Calculated properties

Calculations on a neutral Zr-on-Ti antisite (site 2 of 3) in ZrTi3Si4 (Pm) (32-atom cell) with DFT (LDA) yield a DOS within ~0.4 eV of E_F of 0.396 states/eV per atom.

With DFT (PBE), we obtain for Ir3Te5Se (Cm, no. 8) a DOS within ~0.4 eV of E_F of 0.251 states/eV per atom and a mixing energy relative to IrTe2 and IrSe2 in the C2/m structure of -2.518 meV atom⁻¹.

Calculations on a neutral H interstitial in SnSi9C2 (Cm) (36-atom cell) with GFN1-xTB (tight binding) yield a DOS within ~0.4 eV of E_F of 0.196 states/eV per atom.

With DFT (LDA), we obtain for Ta2WMoS8 (Pmm2) a DOS within ~0.4 eV of E_F of 0.411 states/eV per atom.

With PW91, we obtain for Co-site Fe in CoCuSi4 (R-3m, no. 166) (site fraction 1/4) a DOS within ~0.4 eV of E_F of 0.296 states/eV per atom.

With DFT (PBE), we obtain for CoNi3Ge2Si2 (Pm, no. 6) a DOS within ~0.4 eV of E_F of 0.314 states/eV per atom.

Calculations on TaNbRu6 (C2/m, no. 12) with r2SCAN+SOC yield a DOS within ~0.4 eV of E_F of 0.996 states/eV per atom.

With DFT (PBE), we obtain for CrFeCoSi (F-43m) (remark: doubtful) a DOS within ~0.4 eV of E_F of 0.885 states/eV per atom, a spin polarization ratio near the Fermi energy of 10.36 % and a largest local spin magnetic moment μ_spin of 2.345 μ_B.

With DFT (PBEsol), we obtain for Hf2CN (P-1) a DOS within ~0.4 eV of E_F of 0.224 states/eV per atom.

Calculations on a neutral N vacancy in rock-salt HfN (Fm-3m) (32-atom cell) with DFT (PBEsol) yield a DOS within ~0.4 eV of E_F of 0.323 states/eV per atom.

Calculations on NiPt3Si4 (Pm, no. 6) with AM05 yield a DOS within ~0.4 eV of E_F of 0.278 states/eV per atom.

With DFT (PBEsol), we obtain for orthorhombic NiSi (Pnma, no. 62) a DOS within ~0.4 eV of E_F of 0.266 states/eV per atom.

Calculations on Al-site Ga in fluorite-type PtAl2 (Fm-3m, no. 225) (site fraction 1/16) with DFT (PBEsol) yield a DOS within ~0.4 eV of E_F of 0.387 states/eV per atom.

With revPBE, we obtain for TaW (Pm, no. 6) a DOS within ~0.4 eV of E_F of 0.705 states/eV per atom.

Calculations on Ru11Rh (Amm2) with r2SCAN+D3(BJ)-ATM yield a DOS within ~0.4 eV of E_F of 0.790 states/eV per atom.

With DFT (PBE), we obtain for N-site C in ZrNbN2 (P-6m2, no. 187) (site fraction 1/18) a DOS within ~0.4 eV of E_F of 0.393 states/eV per atom.

With DFT (r2SCAN), we obtain for BaGa4Sn (P3m1, no. 156) a DOS within ~0.4 eV of E_F of 0.414 states/eV per atom.

With PBE+D3(BJ), we obtain for HfPt2Se2S3Te (Cm) (remark: doubtful) a DOS within ~0.4 eV of E_F of 0.193 states/eV per atom.

With revPBE+SOC, we obtain for ReRu (P3m1, no. 156) a DOS within ~0.4 eV of E_F of 0.767 states/eV per atom.

With r2SCAN+SOC, we obtain for neutral antisite Cu on the Sb sublattice in Mg6CuSb (Amm2, no. 38) (calculated in a cell of 32 atoms) a DOS within ~0.4 eV of E_F of 0.340 states/eV per atom.

Calculations on the neutral H interstitial in W3Mo2 (I4/mmm, no. 139) (calculated in a cell of 25 atoms) with DFT (r2SCAN) (remark: doubtful) yield a DOS within ~0.4 eV of E_F of 0.505 states/eV per atom.

Calculations on Mo2Pt2SSe4Te3 (Pm, no. 6) with DFT (r2SCAN) yield a DOS within ~0.4 eV of E_F of 0.455 states/eV per atom.

With DFT (PBE), we obtain for C substituting for N in HfTiBN (R3m) (14.3% C) a DOS within ~0.4 eV of E_F of 0.257 states/eV per atom.

Calculations on IrNi7Ge2Si6 (Pm) with DFT (LDA) yield a DOS within ~0.4 eV of E_F of 0.299 states/eV per atom.

Calculations on B substituting for C (next to 6 Ta) in TaNbC2 (P-6m2) (1 in 16) with DFT (PBE) yield a DOS within ~0.4 eV of E_F of 0.245 states/eV per atom.

Calculations on Se-site P (site 1 of 3) in SnPtSSe3 (P3m1, no. 156) (site fraction 1/12) with r2SCAN+rVV10 yield a DOS within ~0.4 eV of E_F of 0.190 states/eV per atom.

Calculations on Si2CGe (P-4m2, no. 115) with DFT (LDA) yield a DOS within ~0.4 eV of E_F of 0.171 states/eV per atom.

With DFT (PBE), we obtain for neutral antisite Ag on the Na sublattice in NaLiAg6 (C2/m, no. 12) (calculated in a cell of 32 atoms) a DOS within ~0.4 eV of E_F of 0.280 states/eV per atom.

Calculations on a neutral vacant Ge site in GeSi3C3Sn (P3m1, no. 156) (calculated in a cell of 32 atoms) with GFN1-xTB (tight binding) yield a DOS within ~0.4 eV of E_F of 0.132 states/eV per atom.

Calculations on a neutral Si-on-Ti antisite in TiNiSi4 (R-3m) (24-atom cell) with DFT (PBE) yield a DOS within ~0.4 eV of E_F of 0.357 states/eV per atom.

Calculations on a neutral vacant Al site in fluorite-type Al2Cu (calculated in a cell of 24 atoms) with DFT (PBEsol) yield a DOS within ~0.4 eV of E_F of 0.334 states/eV per atom.

With DFT (r2SCAN), we obtain for a neutral vacant Al site in MoFe2Al (I4/mmm, no. 139) (calculated in a cell of 32 atoms) a DOS within ~0.4 eV of E_F of 0.567 states/eV per atom, a net spin magnetisation per cell of 0.003 μ_B and a largest local spin magnetic moment μ_spin of 2.416 μ_B.